Computed values

Within r2SCAN, Al4 Au4 Ba1 (space group I4/m, #87) is found to have a magnetic moment of 0.00 μB/atom.
Within r2SCAN+rVV10, Cd1 Cs1 Li1 Te2 (space group P42/mmc, #131) is found to have a density of 5.06 g/cm³ and a cohesive energy of 2.81 eV/atom.